{"formula": "CTiV", "sg": "I-42d, #122", "xc": "r²SCAN", "calculated electronic band gap [eV]": 0.00}
{"formula": "GeLa2S", "sg": "I4_1/amd, #141", "xc": "r²SCAN", "calculated electronic band gap [eV]": 0.00}
{"formula": "CdN8Sn4Zn3", "sg": "P1, #1", "xc": "r2SCAN+rVV10", "calculated electronic band gap [eV]": 0.38}
{"formula": "Ge15IPbSb31Zn16", "sg": "P1, #1", "xc": "HSEsol", "calculated electronic band gap [eV]": 0.54}
{"formula": "Ni5O12Pt3", "sg": "R-3, #148", "xc": "r²SCAN", "calculated electronic band gap [eV]": 0.76}
{"formula": "Na2Mg5Al18O32F2", "sg": "C2/m", "xc": "HSE06", "calculated electronic band gap [eV]": 5.70}
{"formula": "Pd16Ta5Ti7", "sg": "Pmmm, #47", "xc": "r²SCAN", "calculated electronic band gap [eV]": 0.00}
{"formula": "BiLaO6Pb", "sg": "P312, #149", "xc": "HSE06", "calculated electronic band gap [eV]": 3.05}
{"formula": "Al6Mg9Na8P16Si", "sg": "P1, #1", "xc": "HSEsol", "calculated electronic band gap [eV]": 2.31}
{"formula": "Ag2O2Sr", "sg": "P4_12_12, #92", "xc": "HSE06", "calculated electronic band gap [eV]": 2.59}
{"formula": "NiTi11O24", "sg": "C2/m", "xc": "HSE06", "calculated electronic band gap [eV]": 2.33}
{"formula": "La6Pd16Al7", "sg": "Fm-3m", "xc": "r²SCAN", "calculated electronic band gap [eV]": 0.00}
{"formula": "SmTiO2N", "sg": "P21", "xc": "GW (G₀W₀@r2SCAN)", "remark": "4f levels left out", "calculated electronic band gap [eV]": 3.09}
{"formula": "C2N4Si", "sg": "Pn-3m, #224", "xc": "HSE06", "calculated electronic band gap [eV]": 5.57}
{"formula": "Al3CuN5P", "sg": "P2_1, #4", "xc": "DD-RSH-CAM with spin-orbit coupling", "calculated electronic band gap [eV]": 4.85}
{"formula": "AlCd2LiTe4", "sg": "I-42m, #121", "xc": "HSE06", "calculated electronic band gap [eV]": 2.47}